DFT results

| compound | symmetry | theory | result |
|---|---|---|---|
| La3IrIn3Sn2 | P-62m | r2SCAN | average net Bader charge per La atom 1.39 e; average net Bader charge per Ir atom -1.60 e; average net Bader charge per In atom 0.00 e; average net Bader charge per Sn atom -1.28 e |
| Tb₂FeGa₈ | P4/mmm | r2SCAN | volume 18.0 Å^3/atom |
| Y₂AgZn₅ | Cmcm | r2SCAN | average net Bader charge per Y atom 1.69 e; average net Bader charge per Ag atom -1.21 e; average net Bader charge per Zn atom -0.43 e |
| Sc₂RuGe₂ | P4/mbm | r2SCAN | electric field gradient (EFG) Vzz at scandium nuclei 0.95 ×10²¹ V/m²; ηQ(Sc) 0.53; Sc NQCC (absolute value) 5.08 MHz; Sc NQR frequency ν_NQR (highest line) 1.06 MHz; electric field gradient (EFG) Vzz at ruthenium nuclei 4.45 ×10²¹ V/m²; ηQ(Ru) 0.00 |
| Mg₃Ti₉O₂₀ | P1 | r2SCAN+U | shear modulus 77.2 GPa; elastic modulus (E) 202 GPa; Poisson's ratio 0.31; ρ 3.72 g/cm^3; inverse volume compressibility 174 GPa; universal anisotropy 0.29 |
| UPdCu₄ | F4̄3m | r2SCAN | per-atom electron population of the occupied Cu(3d) states 9.7; EF-referenced center of mass of the occupied Cu 3d partial DOS -3.32 eV |
| RbSrPdF₆ | Imma | r2SCAN | computed band gap Eg 1.55 eV |
| K₂BaSnTe₄ | I4̄2m | HSE06 | computed min. direct gap 1.57 eV; bandgap calculated with spin–orbit coupling (SOC) 1.48 eV; computed lowest direct bandgap including spin-orbit interaction 1.52 eV |
| Zr₄VZn₃ | P4/mmm | r2SCAN | average net Bader charge per Zr atom 1.02 e; average net Bader charge per V atom -0.68 e; average net Bader charge per Zn atom -1.13 e |
| MgCu4Sn-type NdMgNi₄ | - | r2SCAN | per-atom electron population of the occupied Nd(5d) states 3.0; EF-referenced center of mass of the occupied Nd 5d partial DOS -2.59 eV; per-atom electron population of the occupied Ni(3d) states 8.9; EF-referenced center of mass of the occupied Ni 3d partial DOS -1.70 eV |
| BaPdAl | P4/nmm | r2SCAN+rVV10 | width of the hyperbolic frequency range 0.00 eV; average interband dielectric loss factor ε″ over the 800–2500 nm band 29 |
| SrTmCuSe₃ | Cmcm | r2SCAN | electric field gradient (EFG) Vzz at strontium nuclei 1.99 ×10²¹ V/m²; ηQ(Sr) 0.96; Sr NQCC (absolute value) 14.7 MHz; Sr NQR frequency ν_NQR (highest line) 2.25 MHz; electric field gradient (EFG) Vzz at copper nuclei 1.05 ×10²¹ V/m²; ηQ(Cu) 0.66 |
| CuNi₂Br₆ | P1̄ | r2SCAN+U+rVV10 shifted to the HSE06 gap | static index of refraction (electronic only) 2.15; ε∞ 4.61; refractive index at 589 nm 2.43; double refraction at long wavelengths 0.227; birefringence at a wavelength of 589 nm 0.358; absorption threshold for vertical transitions at α = 1 μm⁻¹ 2.06 eV |
| Ba₃Zn₂In₃ | C2/m | r2SCAN | volume-specific absorption cross-section σ_abs/V of a small sphere in H₂O (400–700 nm) 25 μm²/μm³; volume-specific absorption cross-section σ_abs/V of a small sphere in H₂O (700–1350 nm) 6.1 μm²/μm³ |
| K₂LiMgCl₅ | Cmc2₁ | r2SCAN+rVV10 shifted to the HSE06 gap | absorption threshold for vertical transitions at α = 1 μm⁻¹ 6.59 eV; computed absorption threshold measured from the band-gap energy 0.28 eV; absorption threshold for vertical transitions at α = 10 μm⁻¹ 7.62 eV; α at 589 nm (direct transitions only) 0.00 per μm; η_max of an ideal 0.5 μm thick solar cell (direct transitions only) 0.0 % |
| Na2TiO2F | C2/m | HSE06 | largest absolute integrated magnetization in any Ti atomic sphere 0.69 μB |
| DyPaN₂Se | I4mm | r2SCAN | CBM effective mass 1.60 m_e |
| Ca2Rh3IrAs4 | P-4m2 | HSE06 | computed band gap Eg 0.00 eV |
| Tl₂CuBr₄ | P4/mmm | r2SCAN+U+rVV10 | average net Bader charge per Tl atom 0.70 e; average net Bader charge per Cu atom 0.76 e; average net Bader charge per Br atom -0.54 e |
| LaPd₄In₆ | I4̄2m | r2SCAN | D(EF) 0.33 per eV per atom |
| Cr₂S₂IBr | Pmm2 | r2SCAN+rVV10 | per-atom electron population of the occupied Cr(3d) states 4.7; centre of gravity of the occupied Cr 3d states with respect to the top of the valence band -2.32 eV; per-atom electron population of the occupied S(3p) states 4.6; centre of gravity of the occupied S 3p states with respect to the top of the valence band -3.29 eV; per-atom electron population of the occupied I(5p) states 5.2; centre of gravity of the occupied I 5p states with respect to the top of the valence band -2.10 eV |
| Rb₃NdHo₂Te₆ | C2/m | r2SCAN+rVV10 shifted to the HSE06 gap | static index of refraction (electronic only) 2.47; ε∞ 6.12; refractive index at 589 nm 2.77; double refraction at long wavelengths 0.158; birefringence at a wavelength of 589 nm 0.289; absorption threshold for vertical transitions at α = 1 μm⁻¹ 2.81 eV |
| CeAcUS₆ | P3̄1c | r2SCAN+rVV10 | magnetic moment on the uranium atom 1.17 μB; magnetic moment on the sulfur atom -0.04 μB |
| LaCuS₂ | P2₁/c | r2SCAN | C11 101 GPa; C12 54.4 GPa; C13 48.2 GPa; C22 143 GPa; C23 41.6 GPa; C33 115 GPa |